First-principles data

According to PET-MAD-S 1.6 (machine-learned potential), orthorhombic AuBa6Bi3Cu2 (Immm) has a modulus of rigidity (Hill average) of 13.07 GPa, a Young's modulus (Voigt–Reuss–Hill average) of 33.88 GPa, a VRH Poisson's ratio of 0.296, a polycrystalline longitudinal elastic wave velocity vl of 2.591 km/s, a polycrystalline transverse sound velocity of 1.395 km/s and a Debye temperature from elastic constants of 139.7 K.
According to PBEsol, CoO2Pd delafossite has a ΔHf of -0.91 eV/atom.